{"compound": "MgO", "system": "magnesium–oxygen divacancy, charge +1, spin 1/2, about C4v symmetry, nucleus: Mg with 6 O at 2.00 to 2.24 Å, 2.24 Å from the atom with the most spin", "method": "PBEsol on HSE06 geometries", "²⁵Mg nuclear quadrupole coupling constant [MHz]": 2.64, "Voronoi atomic spin population ρ [electrons]": 0.005}